PBEsol gives Pd3MnPtNi7 [Pmm2] a density of states within about 0.4 eV of the Fermi energy of 1.333 states/eV per atom, a spin polarization near E_F of -42.05 % and a largest local spin magnetic moment μ_spin of 3.466 μB. PBEsol gives a neutral Ir vacancy in CaFeIrP2 [I-4m2] (25-atom cell) a density of states within about 0.4 eV of the Fermi energy of 0.485 states/eV per atom. PBEsol predicts that Ga substituting for Si (site 1 of 2) in TaSiC2 [Cm] (1 in 12) has a density of states within about 0.4 eV of the Fermi energy of 0.303 states/eV per atom. r2SCAN gives Ag2 Pd1 Y3 [P4/mmm] a density of states within about 0.4 eV of the Fermi energy of 0.687 states/eV per atom. HISS gives the Ga_Sc defect (next to 3 As, 2 S and 1 Sb) in As3 S2 Sb1 Sc6 [P-1] (1 in every 18 substituted) a density of states within about 0.4 eV of the Fermi energy of 0.229 states/eV per atom. r2SCAN+rVV10 gives the W_Hf defect in Al1 Fe4 Hf1 [F-43m] (1 in every 4 substituted) a density of states within about 0.4 eV of the Fermi energy of 0.620 states/eV per atom, a spin polarization near E_F of -0.41 %, a total spin moment m_s of the cell of 29.7 μB and a largest local spin magnetic moment μ_spin of 2.240 μB. HSE06 gives the Mg_Nb defect in A15 Nb3Te (1 in every 24 substituted) a density of states within about 0.4 eV of the Fermi energy of 0.427 states/eV per atom. r2SCAN predicts that a neutral Hf vacancy in Hf2TiPt9 [P4/mmm] (48-atom cell) has a density of states within about 0.4 eV of the Fermi energy of 0.365 states/eV per atom. r2SCAN gives Nb substituting for Ta (site 2 of 4) in Ta7Mo [P2/m] (1 in 28) a density of states within about 0.4 eV of the Fermi energy of 1.156 states/eV per atom. GAM gives Pd substituting for Sn in IrSn2 [Fm-3m] (1 in 16) a density of states within about 0.4 eV of the Fermi energy of 0.499 states/eV per atom. optB86b-vdW gives the neutral C_i defect in B4 Fe1 Hf1 [Cmmm] (calculated in a cell of 24 atoms) a density of states within about 0.4 eV of the Fermi energy of 0.366 states/eV per atom. SOGGA11 gives the Ag_Ru defect in hcp Ru (dopant: Ag, 6.25%) a density of states within about 0.4 eV of the Fermi energy of 0.931 states/eV per atom. r2SCAN gives the Cr_Mo defect in Mo1 Pd1 Ti2 [P4/mmm] (1 in every 8 substituted) a density of states within about 0.4 eV of the Fermi energy of 0.705 states/eV per atom. PBEsol gives the Ga_Al defect (site 1 of 4) in Ag1 Al7 [R-3m] (1 in every 28 substituted) a density of states within about 0.4 eV of the Fermi energy of 0.362 states/eV per atom. r2SCAN predicts that Mn3TeO8 [P2] has a density of states within about 0.4 eV of the Fermi energy of 0.197 states/eV per atom, a spin polarization near E_F of 99.40 % and a largest local spin magnetic moment μ_spin of 3.424 μB. PBEsol gives the Zr_La defect in Ga2 La6 N1 O1 [I4/mmm] (1 in every 18 substituted) a density of states within about 0.4 eV of the Fermi energy of 0.657 states/eV per atom.